DFT results

## hexagonal antiperovskite Ba3SbN in P63/mmc, (10-10) surface, ending in Sb over Ba
r2SCAN+rVV10 results
direction-averaged surface stress (tensile positive): 0.2 N/m

## HoTi2Ga4 in I4/mmm, (110) surface, ending in HoGa2 over Ga and, on the other side, ending in Ga over 2 Ti
r2SCAN results
average surface energy: 1.54 J/m²
mean tensile surface stress averaged over in-plane directions: 2.1 N/m

## (101̄1)-oriented Ba₃Si₆O₉N₄ surface in P3, terminated by O over Ba
r2SCAN results
average surface energy: 1.24 J/m²
mean tensile surface stress averaged over in-plane directions: 0.7 N/m

## tetragonal zircon BiVO4 in I41/amd, O migration by the interstitial mechanism, path: the easiest
r2SCAN on a learned potential's paths results
barrier height for migration: 1.17 eV

## (001)-oriented Ba₅Si₃ surface in P4/ncc, terminated by Si over 4 Ba
r2SCAN results
direction-averaged surface stress (tensile positive): -0.2 N/m

## C₄H₆Ag₂Mo₄N₆O₁₃ in P1̄
r2SCAN+rVV10 results
rigid-layer exfoliation energy: 81.3 meV/Å²
basal spacing of the crystal: 9.14 Å
d_min (interlayer, atom to atom): 1.64 Å

## defect chalcopyrite HgAl₂Se₄, self-trapped hole (STH)
r2SCAN results
stabilisation energy of the self-trapped state: 0.24 eV
trap level above the valence band edge: 0.99 eV
structural distortion energy ΔE_dist: 0.75 eV

## half-Heusler YPdBi in F-43m, (110) surface, ending in YPdBi over YPdBi, from the bulk band edges
r2SCAN results
EA: 3.37 eV

## magnesium monoxide in Fm3̄m, H at an interstitial site next to a Mg monovacancy (Hᵢ–V_{Mg})
HSE06 results
association energy (positive if bound) for EF at the VBM: 1.54 eV
association energy (positive if bound) for EF at midgap: 2.77 eV
association energy (positive if bound) for EF at the CBM: -0.55 eV
association energy (positive if bound) for neutral pair from neutral constituents: 7.20 eV

## Cd2Si(P2O7)2 in C2/c, (100) surface, ending in Cd over O
r2SCAN results
displacement of surface cadmium atoms away from the middle of the slab: -0.90 Å

## (110)-oriented ScTi₂Ga₄ surface in I4/mmm, terminated by Ga over 2 Ti and, on the other side, terminated by ScGa₂ over Ga
r2SCAN results
average surface energy: 1.61 J/m²
mean tensile surface stress averaged over in-plane directions: 2.1 N/m

## (001)-oriented monoclinic gallium sesquioxide surface, terminated by O over Ga
r2SCAN results
displacement of surface oxygen atoms away from the middle of the slab: -0.11 Å

## dolomite CaMg(CO3)2 in R-3, (0001) surface, ending in half a plane of Ca over CO3
r2SCAN results
occupied surface-state energy relative to the VBM: 0.56 eV
direction-averaged surface stress (tensile positive): 0.0 N/m

## double perovskite Ba₂InSbO₆, substitutional Ho impurity at the In site (HoIn), in the growth limit that most favours this defect
r2SCAN with HSE06 band edges results
defect formation energy with EF halfway between the VBM and CBM: 0.03 eV

## (100)-oriented AgVP₂S₆ surface in P2/c, terminated by S over 2 S, from the bulk band edges
r2SCAN+rVV10 results
EA: 5.66 eV

## diamond-cubic germanium, B–vacancy pair (VGe–BGe)
r2SCAN results
lowest obtained energy ΔE_min at 4.01 Å defect spacing and charge -1, measured from the closest-pair configuration: -0.07 eV
lowest obtained energy ΔE_min at 4.71 Å defect spacing and charge -1, measured from the closest-pair configuration: -0.08 eV
lowest obtained energy ΔE_min at 5.68 Å defect spacing and charge -1, measured from the closest-pair configuration: -0.06 eV